DFT results

Formula  Space group  System  Method  Result
CrCaF6  #225  lattice parameters set to CaTiF6 values  r2SCAN  density of states N(E) averaged over approximately EF ± 0.2 eV 0.948 states/eV per atom; spin polarisation in the vicinity of the Fermi level 100 %; maximum atom-resolved spin moment 2.021 μ_B
CuAu  #221  +2.4% equibiaxial strain in (001)  LDA  density of states N(E) averaged over approximately EF ± 0.2 eV 0.310 states/eV per atom; avg. Fermi velocity vF 10.43 10⁵ m/s
CoMo5Ta2  #47  -  r2SCAN+rVV10  density of states N(E) averaged over approximately EF ± 0.2 eV 0.503 states/eV per atom; spin polarisation in the vicinity of the Fermi level 4.14 %; maximum atom-resolved spin moment 1.653 μ_B
GaInAs2  #166  -  PBEsol  density of states N(E) averaged over approximately EF ± 0.2 eV 0.537 states/eV per atom; avg. Fermi velocity vF 7.952 10⁵ m/s